compound & case & method & remark & specific resistance added to the clean boundary's [fΩ m²] & specific resistance [fΩ m²] & mean electron reflection probability [%] & Landauer conductance per area [×10¹⁵ S/m²] \\
\hline
Al at the Σ9 (114)[1-10] symmetric tilt grain boundary in fcc Ir & substituting for Ir, 3.19 solute atoms per nm² & PBEsol + SOC + Landauer transport & the same calculation in r2SCAN missed its lab check on pure metals' clean boundaries; a lower structure may exist; may not be converged & 0.105 & 0.689 & 57.3 & 0.8319 \\
Ag at the Σ5 (210)[001] symmetric tilt grain boundary in bcc W & substituting for W, 1.11 solute atoms per nm² & r2SCAN + Landauer transport & this method missed its lab check on pure metals' clean boundaries; may not be converged & 0.13 & 1.54 & 56.8 & 0.3683 \\